First-principles data

Nd₂HgO₄ [C2/m, monoclinic], (311) face, outermost layer NdO, subsurface O; r2SCAN meta-GGA; outer atoms move out from slab middle (Nd) -0.26 Å